crystal; case; functional; remark; result
N(CH3)2 adsorbed on Al/Co-terminated CoAl(110); -; rev-vdW-DF2; -; "q_ads (Bader) -0.67 e; ΔWF on adsorption, 0.91 nm² per adsorbate -0.72 eV; wavenumber of the stiffest harmonic adsorbate mode 2963 cm^-1"
the gas-phase reaction SiH2Br2 → SiHBr + HBr; -; transition-state theory on PBE0-D3(BJ)//ωB97M-V with Lindemann falloff; "the same calculation in ωB97M-V missed its lab check on main-group rates; the saddle lies below the separated products"; log10(k_uni/s⁻¹) at 300 °C, 100 Pa N2 buffer gas -11.2
H2O on α-cristobalite SiO2(101) with 4.9 Si-CH3/nm²; coverage 0.61 per nm², intact; ωB97M-V//r²SCAN+rVV10; not checked against measurements; adsorption energy, negative when adsorption is favourable -0.37 eV
surface step SiClN(CH3)2(ads) → N(CH3)2(ads) + SiCl(ads) on CsCl-structured RuSi(110) with mixed Ru/Si termination; -; harmonic transition-state theory on RPBE//rev-vdW-DF2; -; "log10 of the rate constant of the forward reaction in s⁻¹ at 200 °C 2.8; log10 of the rate constant of the forward reaction in s⁻¹ at 300 °C 4.7; log10 of the rate constant of the forward reaction in s⁻¹ at 400 °C 6.0; base-10 logarithm of the per-site reverse rate constant in s⁻¹ at 300 °C and unit coverages 11.9"